Calculated properties

CoCrS2Br2, point defect V_Co^{×} in a sheet, supercell of 36 atoms
functional: PBE
remark: doubtful
net magnetic moment of the simulation cell (spin only): 14.33 μ_B

Hf2Zr3SiCN3 (Imm2)
functional: vdW-DF-C09
remark: doubtful: it includes the strain energy of another functional's geometry
heat of formation: -1.5 eV per atom

C40 NbSi2 (P6222), (0001) surface, 8.8 Å film
functional: r²SCAN
average DOS within approximately ±0.2 eV of the Fermi level: 0.721 states/eV per atom

Sn (elemental tin) (Ia-3), (110) facet, 8.4 Å film with H-terminated surfaces
functional: PBEsol
E_vac − E_CBM: 4.3 eV

Mo2SeTe3 (P21/m)
functional: vdW-DF2
average DOS within approximately ±0.4 eV of the Fermi level: 0.366 states/eV per atom

Hf2TaNb2CN4 (Cm)
functional: SCAN
remark: doubtful: it includes the strain energy of another functional's geometry
mixing energy relative to Hf2Nb3CN4 and Hf2Ta3CN4 in the Cm structure: -13.07 meV/atom

TaTiC2 (P4/mmm), (110) facet, slab thickness = 8.8 Å
functional: PBE
workfunction: 3.8 eV

MoS2 (molybdenum(IV) sulfide), sheet
functional: PW91
E_vac − E_CBM: 4.1 eV